First-principles data

CaCl2I2Rb2(100) (I4/mmm) (film thickness 5.3 Å) was studied in r2SCAN+SOC (remark: doubtful: it includes the strain energy of another functional's geometry), where its surface formation energy equals 0.19 J m⁻². Within HSE06, AgAu3In5(100) (I-4m2) (film thickness 6.9 Å) (remark: doubtful: it includes the strain energy of another functional's geometry) is found to have a surface formation energy of 0.64 J m⁻². Within PBEsol, Co2Sc3Zn(110) (P4/mmm) (film thickness 8.7 Å) is found to have a surface formation energy of 1.61 J m⁻². Within HISS+SOC, Li2NaSb(110) (Fm-3m) (film thickness 12.0 Å) (remark: doubtful: it includes the strain energy of another functional's geometry) is found to have a surface formation energy of 0.52 J m⁻². The (11-20) surface of Ni5Cu (P-6m2) (6.1 Å film) was studied in EAM (force field), where its surface formation energy equals 3.25 J m⁻². The (11-20) surface of Sc2TeSe (P63/mmc) (5.8 Å film) was studied in PET-OMat-S (machine-learned potential), where its surface formation energy equals 0.76 J m⁻². Within rigid-ion Morse (force field), Al2GeO5(001) (Cmcm) (film thickness 4.7 Å) is found to have a surface formation energy of 2.20 J m⁻². Within PET-OMat-S (machine-learned potential), GaRuV(110) (I4mm) (film thickness 10.6 Å) is found to have a surface formation energy of 1.62 J m⁻². The (110) surface of Rh2ZnGe (Fm-3m) (4.2 Å film) was studied in r2SCAN, where its surface formation energy equals 1.46 J m⁻². The (001) surface of ScPtGe (Pnma) (14.8 Å film) was studied in r2SCAN+SOC (remark: doubtful: it includes the strain energy of another functional's geometry), where its surface formation energy equals 1.82 J m⁻². ClF2GeRb(010) (P21/m) (film thickness 18.0 Å) was studied in optB88-vdW (remark: doubtful: it includes the strain energy of another functional's geometry), where its surface formation energy equals 0.27 J m⁻². AgCu2Mg3(110) (P4/mmm) (film thickness 6.6 Å) was studied in HSE06 (remark: doubtful: it includes the strain energy of another functional's geometry), where its surface formation energy equals 0.98 J m⁻². Within PBEsol, CaCu2Zn2(100) (I4/mmm) (film thickness 6.2 Å) is found to have a surface formation energy of 1.04 J m⁻². ordered InP0.75As0.25(11-20) (P3m1) (film thickness 10.5 Å) was studied in HISS (remark: doubtful: it includes the strain energy of another functional's geometry), where its surface formation energy equals 0.64 J m⁻². Within PET-MAD-S 1.6 (machine-learned potential), BaHfSe3(001) (Cmcm) (film thickness 10.4 Å) is found to have a surface formation energy of 0.42 J m⁻². Within PBEsol, the (11-20) surface of CoNi (P-6m2) (7.4 Å film) is found to have a surface formation energy of 2.94 J m⁻². Within PBEsol, PdPtScZr(110) (F-43m) (film thickness 9.3 Å) is found to have a surface formation energy of 1.42 J m⁻². Within HSE06, Heusler MgPd2Sb(110) (film thickness 11.4 Å) (remark: doubtful: it includes the strain energy of another functional's geometry) is found to have a surface formation energy of 0.82 J m⁻². Within optB88-vdW, Au6InSn3(110) (Cmc21) (film thickness 13.9 Å) (remark: doubtful: it includes the strain energy of another functional's geometry) is found to have a surface formation energy of 0.69 J m⁻². Within EAM (force field), the (010) surface of Au5Cu (Amm2) (7.1 Å film) is found to have a surface formation energy of 1.20 J m⁻². Within r2SCAN+rVV10, cementite-type CCr3(001) (film thickness 11.2 Å) is found to have a surface formation energy of 3.39 J m⁻². As6Ca3HfSc2(010) (C2/m) (film thickness 17.7 Å) was studied in r2SCAN+SOC (remark: doubtful: it includes the strain energy of another functional's geometry), where its surface formation energy equals 0.83 J m⁻². Within MACE-MPA-0 (machine-learned potential), the (110) surface of In2AlP3 (Cmc21) (8.0 Å film) is found to have a surface formation energy of 0.58 J m⁻². N4Nb3Zr(11-20) (P-6m2) (film thickness 6.0 Å) was studied in PBEsol, where its surface formation energy equals 2.78 J m⁻².